First-principles data

compound & case & method & remark & result \\
\hline
aqueous reaction Si(OH)3-NHSiH3 + F⁻ (Si–N cleavage, SiN_x cluster model) & 2 added explicit waters, c(etchant) = 1 mol/L, along the associative path & r2SCAN-D4/SMD//B3LYP-D4 & this method missed its lab check; in ωB97M-V/SMD it lies below a neighboring minimum, so is no barrier from that side & ΔG(TS3, H transfer) vs. separated reactants at 25 °C 35.4 kJ mol⁻¹; fourth transition-state free energy with respect to infinitely separated reactants (silicon–nitrogen bond cleavage, 25 °C) 27.9 kJ mol⁻¹ \\
the first transition state in the aqueous cleavage of the Sn-O bond of Sn(CH3)(OH)2-OSn(OH)2CH3 (a cluster model of a tin-oxo resist) by H2PO4⁻ & 3 further explicit waters, etchant at 1 mol/L, a path on which the metal first binds the new group; at this point: Sn-O forms & ωB97M-V/SMD//B3LYP-D4 & - & Wiberg bond index (WBI) for the incipient Sn–O bond 0.05 \\
individual Ta adatom on Ir(111) at +1.5% (tensile) in-plane biaxial strain & - & r2SCAN+rVV10 & this method missed its lab check on metal adatoms; the program warned about an electronic state & adatom adsorption energy E_ads (gas-phase atom as zero, negative if bound) -8.568 eV \\
H2O2 adsorbed on the Pt(111) surface & - & optB88-vdW//rev-vdW-DF2 & the same calculation in rev-vdW-DF2 missed its lab check; some starts fell apart, so it may be short-lived & ΔE_ads (negative for stable adsorption) -0.52 eV; formation energy ΔEf with respect to gaseous H2O and H2 2.88 eV \\
disilicon dinitride oxide (Si2N2O) & primary N recoil, sinoite-type, a > b > c, coordinated by 3 Si, 200-atom cell, T = 0 K, initial velocity along [-0.82 0.89 1], 38° from a bond vector toward a neighbor, aimed to miss the O atom 2.5 Å ahead by 1.0 Å, one run at a recoil energy of 20.6 eV & RPBE on r2SCAN geometries & not checked against measurements & maximum potential energy along the trajectory relative to the perfect crystal 15.31 eV \\
Ag(111) slab, initially bare, with N surface coverage of 6.9 atoms per square nanometre & 0.86 nm² supercell & r2SCAN+rVV10 & a rebuilt layer, which a real surface needn't reach & average Bader charge of added N bonded to 6 Ag, at least one of which lies more than 0.6 Å above it -1.08 e; mean nitrogen–silver bond length for added nitrogen that is 6-fold coordinated by silver and sits over 0.6 Å below at least one of those atoms 2.162 angstrom \\
wurtzite ZnO with 25% Na and 25% Al on the cation sublattice & relaxed lattice parameters and positions (zero stress), one Zn24Na12Al12O48 SQS, no configurational averaging & r2SCAN & not checked against measurements & cell length a 3.279 angstrom; lattice constant c 5.176 angstrom \\
amorphous InZnO_x (In/Zn = 1/1) & In atom (bonded to 5 O; 3.83 Å from the defect) at an O vacancy holding one H (charge +1; as H on metal; the missing O was bonded to 1 In and 2 Zn; nearest metals Zn at 1.8 Å, Zn at 1.9 Å, In at 2.4 Å, In at 3.4 Å and Zn at 3.5 Å) & r2SCAN & such values missed their lab check, which had only other elements; a learned potential made the glass & ¹¹⁵In nuclear quadrupole coupling constant (C_Q) 175 MHz; ηQ 0.87 \\
reaction NH3* + Br* → NH2* + HBr* on Mo/Si-terminated tetragonal MoSi2(110) & - & rev-vdW-DF2 & this method missed its lab check & activation energy Ea (reference: reactants adsorbed separately) 1.63 eV \\
zinc-blende Si0.5Ge0.5 & complex formed by a substitutional P impurity at the Ge site and a F interstitial (P_Ge–F_i), an ordered alloy, charge 0, C3v symmetry, local vibrational mode: the 2nd highest of 5, 2-fold degenerate & r2SCAN & - & fraction of the mode's kinetic energy on a nearby Ge atom (smaller contribution of 2 such atoms) 0.03 \\
hydroxylated α-Al2O3(0001) surface with 15.3 bridging OH groups per nm² & band of the skeletal bend at CH bonded to two C (mixed with the skeletal bend at C bonded to two C and Si; the 4th highest in wavenumber of 4 such; one mode per cell) at the reacting site after the step O-H* + SiPh(OMe)3 → O-SiPh(OMe)2* + MeOH, 1.4 nm² surface cell & rev-vdW-DF2 & such values missed their lab check in r2SCAN+rVV10; the product may have lower forms & ν̃_harm 389 1/cm \\
F-for-O substitution in amorphous Ga-Zn oxide with 1 Ga to every 1 Zn & O site, pre-defect bonds 1.84/1.89 Å to Ga and 1.91 Å to Zn, EF = EC, vs. ½F2 and ½O2 & HISS & a learned potential made the glass; not checked against measurements; one site in one model; includes a lasting rearrangement of the glass & formation energy of the defect in the +1 charge state 0.15 eV \\
amorphous InGaO_x (In/Ga = 1/5) & O atom (bonded to 1 In and 2 Ga; 3.56 Å from the defect) (the higher in coupling of 2 such) at an O vacancy holding one H (charge +1; as H on metal; the missing O was bonded to 3 Ga; nearest metals Ga at 1.8 Å, Ga at 1.9 Å, Ga at 2.2 Å, Ga at 3.6 Å and Ga at 3.8 Å) & HSE06 on r2SCAN geometries & such values missed their lab check; a learned potential made the glass & ¹⁷O QCC (C_Q) 5.79 MHz \\
Y-substituted Pbca HfO2 (antipolar orthorhombic), Y/(all cations) = 6.25%, compensating O vacancy site fraction = 1.56% & εxx = εyy = +2% referred to the polar phase's (111) plane, this phase's own lowest-energy orientation, one SQS realization, Hf30Y2O63 & HSE06 on r2SCAN+rVV10 geometries & not checked against measurements & highest occupied electronic level measured from that of the polar Pca2_1 film, with energies lined up at the anions -0.09 eV; conduction band minimum relative to that of the polar Pca21 film (aligned at the anions) 0.47 eV \\
short-circuited metal-ferroelectric-metal capacitor of P4mm KNbO3(001) with NbO2-terminated SrNbO3(001) as the metal & 17 cation planes thick, ending in KO, cubic perovskite SrNbO3 strained to fit the film, started as one domain, polarity named as it started, at the interface that the polarization points toward & r2SCAN+rVV10 & not checked against measurements; the film split into two opposed domains, so its polarization and field are only means & interplanar distance from the film's interfacial cation layer to the nearest electrode plane 2.20 angstrom; buckling of the first electrode layer 0.24 angstrom; areal Bader charge density of the nearer half of the electrode 2.52 e/nm²; mean O Bader charge (outermost O sites of the film) -1.20 e; max. height of film O above the film's terminating cation layer 0.19 angstrom \\
reaction Pt(CH3)3(Cp)* → Pt(cyclo[CCHCHCHCH])(CH3)3* + H* on Si-terminated PtSi(011) (axes b < a < c) precovered with 2.5 H per nm² & supercell area of 1.58 nm² & harmonic transition-state theory on RPBE//rev-vdW-DF2 & any barrier to entering the layer is left out; may be too fast, as any rise to the separated fragments isn't counted & log₁₀ of the reaction probability per gas-surface collision at 300 °C, without blocking by the layer -14.4 \\
the first transition state in the aqueous cleavage of the Si-O bond of Si(OH)2F-OSiH3 (a cluster model of SiO2) by water & 1 further explicit water, in pure water, associative path; at this point: Si-O forms & B3LYP-D4/C-PCM & - & r(Si–O_leaving) 1.622 angstrom; magnitude of the imaginary wavenumber 140 1/cm; length of the forming Si–O bond 2.350 angstrom; attack angle relative to the bond to the leaving group 82 degrees \\
amorphous In-Ga-Zn oxide (In:Ga:Zn = 2:3:1) & 13 O atoms (those within 4 Å of the defect) at an O vacancy (charge +2; the missing O was bonded to 1 In and 2 Ga; nearest metals Ga at 2.2 Å, In at 2.2 Å, Ga at 2.8 Å, Zn at 3.0 Å and In at 3.1 Å) & r2SCAN & not checked against measurements; a learned potential made the glass; without the cell's charged background, about 0.2 eV higher per unit of positive charge & initial-state contribution to the mean oxygen 1s binding-energy shift from the same atoms in the absence of the defect 0.01 eV \\
hydroxylated m-HfO2(-111) surface (OH coverage: 2.3 nm⁻² terminal, 2.3 nm⁻² bridging) & band of the bend of OH bonded to Hf (one mode per cell) at the reacting site before the step O-H* + O-MoO2Cl* → (O)2MoO2* + HCl (earlier: MoO2Cl2 binds at O-H and loses Cl as HCl), 1.3 nm² surface cell & r2SCAN+rVV10 & other bonds also changed, which the equation doesn't show & fraction of the band's vibrational character from the assigned motion 76 % \\
c-diindium trioxide & complex formed by a substitutional Mg impurity at the In site and a substitutional Sn impurity at the In site (Mg_In–Sn_In), q = +1, S = 1/2, 6-fold and 6-fold coordinated In sites with mean O–In distances of 2.18 and 2.19 Å, approximate C1 symmetry & HSE06 & - & summed spin population Σρ(In) -0.02 electrons; summed spin population Σρ(Mg) -0.01 electrons; summed spin population Σρ(O) 1.03 electrons; summed spin population Σρ(Sn) 0.00 electrons \\
α-cristobalite SiO2(101) surface with 4.9 single silanol groups per nm² & band of the O-H stretch of OH bonded to Hf (the 3rd highest in wavenumber of 3 such; one mode per cell) at the reacting site before the step Hf-O-H* + ZnEt2 → Hf-O-ZnEt* + C2H6 (earlier: HfCl4 binds at O-H and loses Cl as HCl, then H2O replaces the grafted group's Cl with OH, releasing HCl (three times)), 1.6 nm² surface cell & rev-vdW-DF2 & such values missed their lab check in r2SCAN+rVV10 & ν̃_harm 3683 1/cm \\
gallium monophosphide (GaP) & complex formed by a substitutional N impurity at the P site and the P vacancy (N_P–V_P), charge 0, spin 1/2, about C1 symmetry, nucleus: Ga with 4 P at 2.36 to 2.37 Å, 3.93 Å from the atom with the most spin & HSE06 & this charge is never the stable one & spin density integrated over the atom's Voronoi cell 0.019 electrons; integrated s spin density inside the atomic PAW sphere 0.005 electrons; p-projected spin magnetization within the atom's PAW sphere 0.008 electrons; d contribution to the site's PAW-sphere spin magnetisation 0.003 electrons \\
Pca2₁ Hf0.5Zr0.5O2 with Ga on 3.12% and P on 3.12% of the cation sites & relaxed lattice parameters and positions (zero stress), one Hf15Zr15GaPO64 SQS, no configurational averaging & LDA & - & mean static dielectric constant at fixed strain 23.5; long-axis (a) static dielectric constant, strain-clamped 20.0; low-frequency dielectric constant along [010], clamped cell 24.9; clamped static relative permittivity along the polar axis c 25.6 \\
the reaction Al(dmap)I* → AlI* + dmap* on Al/Cu-terminated θ-CuAl2(101) & dmap: 1-dimethylamino-2-propoxide & RPBE//rev-vdW-DF2 & - & activation energy (Ea) relative to the adsorbed reactant state 1.22 eV \\
amorphous Ga-Zn oxide (Ga:Zn = 1:5) & Zn atom (bonded to 4 O; 3.81 Å from the defect) at an O vacancy with one H 2.1 Å away (charge -1; as H on metal; the missing O was bonded to 1 Ga and 2 Zn; the metals nearest to the vacant site are Ga at 1.4 Å, Zn at 1.7 Å, Zn at 1.7 Å, Zn at 2.9 Å and Ga at 3.2 Å) & r2SCAN & not checked against measurements; a learned potential made the glass; metals trap two of the electrons, and in HSE06 such forms are almost never as stable as charge +1; without the cell's charged background, about 0.2 eV higher per unit of positive charge; with the core hole its sign may differ & Zn 1s binding energy shift without final-state effects, relative to the Zn average in the defect-free film -0.12 eV; initial-state ΔBE(Zn 1s) vs. the same atom without the defect -0.02 eV \\
amorphous GaZnO_x (Ga/Zn = 1/2) & O atom (neighbours Zn at 1.89 Å (which has 3 O), Zn at 1.98 Å (4 O), Zn at 2.08 Å (4 O), Zn at 2.12 Å (4 O)), undefected host, quenched structure no. 4, broadening width 1 eV, energies corrected to reproduce the experimental peak in ZnO & r2SCAN with half a core hole & not checked against measurements; a learned potential made the glass & σ_peak (O K-edge absorption, 1st of 4 peaks) 1.11 Mb; O K-edge XAS peak cross-section (peak 2 of 4) 0.95 Mb; absolute height of the 3rd of 4 oxygen K-edge absorption peaks 0.66 Mb; O K-edge XAS peak cross-section (peak 4 of 4) 0.57 Mb \\
fluorinated wurtzite ZnO(10-10), with 11.9 F per nm² & Cl atom (bonded to 2 Zn of the surface) of reacted SiHCl3 (split into Cl2HSi (on O) and Cl (on Zn)), coverage 0.75 per nm² & HSE06 ΔSCF on r2SCAN+rVV10 geometries & not checked against measurements; the surface is metastable, as it has a lower form; other products may be lower & Cl 2p3/2 XPS chemical shift referenced to the Cl atom bonded to Si in the free SiHCl3 molecule -0.84 eV \\
S on the Si site at the tetragonal MoSi2(110)‖β-Si3N4(0001) coincidence interface & areal solute density 1/0.53 nm⁻², commensurate 3:1 surface cells, θ = 29.9°, ε(Si3N4) = 3.1%, 2.8% & r2SCAN & not checked against measurements; an idealized interface, with no sites tried inside the Si3N4 & E_seg,min (from a substitutional site in bulk MoSi2, negative if bound) -2.04 eV \\
4H-carborundum & complex formed by a Si-on-C antisite defect and the C vacancy (Si_C–V_C), kk configuration on C sites, total magnetic moment 0 μ_B for q = +2 and 1 μ_B for q = +1 & HSE06 & such barriers missed their lab check, and real ones can be far lower & Marcus electron-capture barrier, q = +2 0.87 eV; classical hole capture barrier at charge +1 from the configuration coordinate diagram 0.26 eV; Marcus hole-capture barrier, q = +1 0.21 eV \\
Te-site-doped CdTe (F-43m) with 4.5×10²⁰ Sb atoms per cm³ (3.12% of that sublattice) & regular array of uncharged dopant atoms, r2SCAN+rVV10-optimized cell of the undoped host, spin-orbit effects omitted & HSE06 on r2SCAN geometries & this method missed its lab check & computed Eg(doped) − Eg(undoped), taken between host-like band edges -0.111 eV \\
the reaction SiCl4* → SiCl3* + Cl* on Si-terminated CoSi2(111) precovered with 3.4 (EtCp) per nm² & 1.49 nm² cell & RPBE//rev-vdW-DF2 & the layer has a lower arrangement that the search missed; the barrier may be too low, as DFT didn't follow the whole path & apparent activation barrier, referenced to the gas-phase reactant 2.77 eV \\
solid Ti(C9H19O4Si2)2(OSiMe3)2 (C9H19O4Si2 has SMILES C[Si](C)(C)OC(=O)C=C([O-])O[Si](C)(C)C) & C2/c molecular solid, 2 f.u. in each primitive cell, hypothetical packing borrowed from the analogous zirconium compound & PBE0-D4//rev-vdW-DF2 & the same calculation in rev-vdW-DF2 missed its lab check on differences between like compounds; melting and decomposition are ignored; this method overstates metal-organics' vapor pressures, on average over tenfold & decimal logarithm of the saturated vapour pressure in Pa at 25 °C -1.6; decimal logarithm of the saturated vapour pressure in Pa at 75 °C 1.5; decimal logarithm of the saturated vapour pressure in Pa at 125 °C 3.7; decimal logarithm of the saturated vapour pressure in Pa at 175 °C 5.5; temperature giving 1 Torr saturation vapor pressure over the solid 361 K \\